Simulation summary

* Nb₄CN (space group No. 119): HISS computed E_g 0.00 eV